Simulation summary

With Meep, on r2SCAN, we obtain for HfTe5 (space group Cmcm) an extinction ratio of the wire grid at 365 nm of 22.6 dB and a pass-axis transmittance of the wire grid at 365 nm of 66 %.
Calculations on Ti5Bi4 (space group I4/m) with Meep, on r2SCAN yield an extinction ratio of the wire grid at 365 nm of 28.0 dB and a pass-axis transmittance of the wire grid at 365 nm of 65 %.